solid Ir2(C3H3N2)2(CO)4 (C3H3N2 has SMILES c1cn[n-]c1), molecular crystal, space group Pnma, 4 formula units per primitive cell, hypothetical packing copied from the Rh analogue; rev-vdW-DF2; average Ir–C bond length 1.860 Å; average Ir–N bond length 2.075 Å; shortest nonbonded C...C distance between molecules 3.25 Å; closest approach of oxygen and hydrogen atoms in different molecules 2.46 Å; shortest nonbonded O...O distance between molecules 2.90 Å; shortest nonbonded Ir...Ir distance between molecules 4.40 Å
solid Ir(C13H19)(cod) (C13H19 has SMILES C=C(C)[CH-]C1=CCC2CC1C2(C)C), crystal of discrete molecules, P21, 4 f.u. per primitive cell; rev-vdW-DF2; average Ir–C bond length 2.212 Å; closest approach of carbon and hydrogen atoms in different molecules 2.60 Å; shortest nonbonded H...H distance between molecules 2.06 Å; shortest nonbonded C...C distance between molecules 3.50 Å